Computed values

* surface reaction between Al(CH₃)₂* and MoO₂Br₂* giving Al(CH₃)₂Br* and MoO₂Br* on molybdenum (110): harmonic transition-state theory on r²SCAN+rVV10//rev-vdW-DF2 (remark: the same calculation in rev-vdW-DF2 missed its lab check on barriers; only an estimate, as no saddle converged; a reactant or product has no intact minimum) log10 k_fwd (s⁻¹ per site, unit coverages) at 200 °C 8.2, log10 k_fwd (s⁻¹ per site, unit coverages) at 300 °C 8.8, log10 k_fwd (s⁻¹ per site, unit coverages) at 400 °C 9.3
* the reaction CH3C(C)CHC(CH3)CH2O* → CH3C(C)CHC(CH3)CHO* + H* on Ru(10-11): harmonic transition-state theory on optB88-vdW//rev-vdW-DF2 (remark: the same calculation in rev-vdW-DF2 missed its lab check on barriers) log10 of the rate constant of the forward reaction in s⁻¹ at 200 °C 7.8, log10 of the rate constant of the forward reaction in s⁻¹ at 300 °C 8.8, log10 of the rate constant of the forward reaction in s⁻¹ at 400 °C 9.5, 300 °C reverse rate constant per site at unit coverages, log10(k/s⁻¹) 1.3